Simulation summary

According to HSE06 on r²SCAN+rVV10 geometries, rock salt GaN with Be on 4.17% of the cation sites and Zr on 4.17% of the cation sites (stress-free, one quasi-random Ga44Be2Zr2N48 cell) (remark: not checked against measurements) has a valence-band maximum relative to that of the wurtzite phase, aligned at the anions of 0.14 eV and a conduction band minimum relative to that of the wurtzite phase, anion-aligned of -1.10 eV.
At the r²SCAN ΔSCF on r²SCAN+rVV10 geometries level, a Si atom (bonded to 4 Cl, and to Ta of the surface) of intact adsorbed SiCl4 on bare, distorted (100) surface of cubic TaN (coverage = 0.65/nm2) (remark: its lab check passed, but had no case like this; the thin slab distorts; the surface is metastable, as it has a lower form; partly dissociated, with a bond stretched by over 18%; the slab is probably too thin, so it may be 0.4 eV off; at best metastable, as a reacted form is lower) shows a Si 2p3/2 binding energy (referenced to the Fermi level, calibrated to one measured line) of 101.85 eV.
According to r²SCAN with HSE06 band edges, Co substituting for Li (CoLi) in LiNbO3-type lithium tantalate (remark: this method missed its lab check on levels) has a zero-phonon line energy E_ZPL for capture of an electron by the defect with charge +3 of 4.09 eV, a Franck-Condon shift d_FC for capture of an electron by a center of charge +3 of 0.76 eV, an average phonon energy ⟨ħω⟩ for electron trapping at a defect of charge +3 of 71 meV, a lower bound on the Huang–Rhys factor S for electron capture in charge state +3 of 10.6, a classical energy barrier to non-radiative electron capture by the defect in charge state +3 of 3.67 eV and an emission FWHM at 300 K for electron capture in charge state +3 of 0.58 eV.
According to DFT-HSE06, the adjacent Nb_Mo–O_Te complex in free-standing monolayer 2H-MoTe2 (remark: the carrier is lower when delocalised; such values missed their lab check) has a (+/0) thermodynamic transition level above the valence band edge of -0.24 eV, a donor ionization energy (+/0) of 1.81 eV and a (+1/0) charge transition level relative to the vacuum level of -5.45 eV.
At the RPBE on rescaled rev-vdW-DF2 geometries level, N absorbed at a subsurface interstitial site of the Mo/Si-terminated tetragonal MoSi2(110) surface (adsorbate density 9.3 N nm⁻² (5/cell), lowest-energy subsurface position of the weakest-bound atom for depths down to 2.15 Å, remaining adsorbates on the surface) (remark: the same calculation in rev-vdW-DF2 missed its lab check on pure metals; the layer reconstructs the surface, and other reconstructions may be lower; a whole plane shifted sideways, so it may depend on the slab's size; reference state: metastable, as a structure with another adatom moved lies lower) shows an energy referenced to nitrogen adsorbed on the surface of -0.60 eV.
According to rev-vdW-DF2, subsurface S_i in Pt(111) (S areal density 2.1 nm⁻², energetically preferred site in the top 2.15 Å of the solid) has a signed vertical distance of S above the clean slab's top atoms of -0.62 angstrom, a d_min(S–Pt) of 2.20 angstrom and an atoms-in-molecules (AIM) charge of sulfur of 0.11 e.
At the DFT-HSE06 level, Ni substituting for Al (NiAl) in AlN (aluminum nitride) (charge +1, spin 1, about C3v symmetry, nucleus: N with 1 Ni at 1.89 Å and 3 Al at 1.90 to 1.94 Å, 1.89 Å from the atom with the most spin, mean of 3 alike) (remark: may be spin-contaminated) shows an isotropic ¹⁴N hfcc of 11.1 MHz, a nitrogen-14 anisotropic hyperfine parameter (A∥ − a)/2 of 4.37 MHz, a ¹⁴N quadrupole coupling constant e²qQ/h of 1.80 MHz, a nuclear quadrupole coupling asymmetry η of 0.14, an atomic spin population (Voronoi partitioning) of 0.195 electrons and a spin-up minus spin-down s occupation in the atom's PAW sphere of 0.010 electrons.
At the DFT-HSE06 level, Ag substituting for In (AgIn) in In3AlAs4 (indium aluminum arsenide) in P-43m, cubic (atomically ordered alloy) shows a nearest-neighbour distance d_NN of Ag (neighbour: As), charge -2 of 2.56 angstrom and an off-center distance of the Ag dopant, charge state -2 of 0.01 angstrom.
At the DD-r²SCAN level, the C–Sn complex (CO–SnHf) in monoclinic hafnium oxide in P21/c, monoclinic (O sublattice position coordinated by 4 Hf atoms, mean separation 2.20 Å, total spin magnetization 1 μB (charge state -1), 0 μB (charge state -2)) (remark: one charge is never the lowest (negative U); the host also self-traps holes; from an extrapolated curve; such barriers missed their lab check, and real ones can be far lower) shows a classical h⁺ capture barrier (CCD curve crossing, q_initial = -2) of 1.74 eV.
According to r²SCAN+rVV10 on r²SCAN geometries, interstitial Rh in amorphous HfAl2O5 (q = +2 e, Fermi level in mid-gap, arithmetic mean over the global-minimum sites of the cells) (remark: not checked against measurements; a learned potential made the glass; the glass settled further in some cells) has an incorporation energy with respect to bulk Rh of 2.81 eV and a solution energy relative to a free Rh atom of -2.98 eV.
According to HSE06 on r²SCAN geometries, ZnO (P63mc) with As on 6.25% of the Zn sites (2.6×10²¹ cm⁻³) (periodic array of neutral dopants, at the undoped r2SCAN lattice, site symmetry m, no spin-orbit coupling) (remark: this method missed its lab check) has a m*_opt ∥ c (undoped host, rigid bands, same n) of 0.538 m₀ and a Drude effective mass transverse to the c axis of the dopant-free host with the same number of electrons in rigid bands of 0.557 m₀.
At the rev-vdW-DF2 level, an ordered monolayer of the carboxylic acid C7HF5O2 (R-COOH → RCOO* + H*, R = pentafluorophenyl, H* on a surface anion) on bare rutile TiO2(110) (2.09 molecules per nm², 2 per cell) (remark: this kind of calculation missed its lab check; sensitive to the slab's thickness; such tilts were far too large) shows a mean polar angle of the tail axes w.r.t. the surface normal of 28.5 deg.